r2SCAN predicts that Mn migration by the interstitial mechanism in C (space group Fd-3m) (path: the lowest for long-range travel, charge +1) (remark: a rival form or path lies close; a doubtful electronic state; it may have changed its form; this method missed its lab check) has a lowest migration barrier over all orientations with uniaxial stress along [110] giving -1% strain of 2.262 eV and a lowest migration barrier over all orientations with uniaxial stress along [110] giving +1% strain of 2.225 eV.